Simulation summary

crystal, symmetry, case, functional, remark, result
aqueous cleavage of the Ge-O bond of GeH(GeH3)2-OH (a cluster model of germanium) by water, -, "3 additional explicit water molecules, pure water, associative mechanism", r²SCAN-D4/SMD//B3LYP-D4, this method missed its lab check, "free energy of the pre-reaction complex with respect to the isolated reactants at 25 °C 9.3 kJ mol⁻¹; free energy ΔG of the reaction intermediate referenced to infinitely separated reactants (adduct, 25 °C) 91.5 kJ mol⁻¹; ΔG(separated reactants → product complex) at 25 °C 7.8 kJ mol⁻¹"
"GaN(10-10) terminated by one NH2 per top Ga and one H per top N, loaded with 2.0 HF/nm²", -, 0.99 nm² surface cell, r²SCAN+rVV10, -, "vacuum level shift relative to the unmodified surface, referenced to the electrostatic potential deep in the slab 0.24 eV"
amorphous oxide of In and Zn in the atomic ratio 1:1, -, "O atom (of a hydroxyl; neighbours Zn at 1.90 Å (which has 4 O), Zn at 2.03 Å (4 O), In at 2.35 Å (5 O); H at 1.002 Å; 1.0 Å from the defect) at interstitial H (charge +1; as a hydroxyl; nearest metals Zn at 2.5 Å, Zn at 2.5 Å, In at 2.7 Å, In at 3.0 Å and In at 3.0 Å)", DFT-r2SCAN, such values missed their lab check; a learned potential made the glass, ¹⁷O quadrupolar coupling constant C_Q -4.27 MHz; asymmetry parameter η of the electric field gradient tensor 0.08
the transition state for diffusion of Si into the Al-terminated γ-TiAl(110) surface, -, "indices of the four-atom cell, 1.5 Si atoms/nm², between its most stable site up to 2.15 Å deep and that 2.15 to 5 Å deep", rev-vdW-DF2, the saddle leads to a state with a displaced host atom, maximal displacement magnitude among host atoms 0.70 Å; deformation energy E_def of the host lattice 3.20 eV
adsorbate-free Rh(111) surface, -, "ordered monolayer of the thiol C6H6S (R-SH → RS* + ½ H2, R = phenyl), areal density 4.02 nm⁻², 2-molecule supercell", optB88-vdW on rev-vdW-DF2 geometries, not checked against measurements; noisy by about 0.05 eV, work function Φ of the uncoated substrate 5.46 eV
α-cristobalite SiO2(101) with a single-silanol density of 4.9 nm⁻², -, "band of the symmetric Si-C stretch of CH3 bonded to Si (mixed with the symmetric Si-O stretch of O bonded to two Si; one mode per cell) at the reacting site before the step O-SiMe3* + Al2Me6 → O-Al2Me5* + SiMe4 (earlier: SiMe3(NMe2) binds at O-H and loses NMe2 as HNMe2), cell area 1.6 nm²", DFT-PBEsol, "not checked against measurements; less sure, as it couples to atoms that were held", infrared intensity per cell for polarization perpendicular to the surface 1.0 km/mol
the aqueous reaction H2O2 + Si(OH)3(OGe(OH)3) → Si(OH)3(OOH) + Ge(OH)4, -, "undissociated molecules at 1 mol/L in pure water, no explicit solvent", ωB97M-V/SMD//B3LYP-D4, checked against only a few measurements, G(products) − G(reactants) at 25 °C 19.2 kJ mol⁻¹; reaction electronic energy 30.0 kJ mol⁻¹
TiSi, "Pnma, no. 62", "solute Ru atoms, chemical potentials bounded by the elemental phases or spontaneous vacancy formation, competing compounds not considered", DFT-r2SCAN, this method missed its lab check, "Ti-rich equilibrium activation enthalpy of diffusion via V_Ti, with its most stable site as the zero of energy 7.80 eV; activation energy for Ti-vacancy-mediated diffusion at equilibrium under Si-rich conditions, referenced to the most stable site 4.60 eV"